Simulation summary

r2SCAN predicts that RhYGe3 (P2/m, #10) has a CIE L* of 73, an a* coordinate in CIELAB color space of 0.00, a CIELAB yellow-blue coordinate b* of -1 and a chroma C* of 1.
r2SCAN predicts that AlZnSc (P63/mmc, #194) has a Sc magnetic moment of 0.12 μB.
r2SCAN gives Sc8SbAs3Te4 (R-3m, #166) an unscreened free-electron (Drude) plasma energy of 3.19 eV, a smallest eigenvalue of the unscreened plasma frequency tensor of 2.43 eV, a position of the lowest plasmon resonance of 16.73 eV, a solar absorptance of an opaque sample of 62 %, a luminous transmittance T_lum for a 10 nm thin film of 44 % and a width of the hyperbolic frequency range of 0.20 eV.
r2SCAN predicts that Al3O4F (Cc, #9) has a valence-band separation Ev1 − Ev2 of 0.04 eV.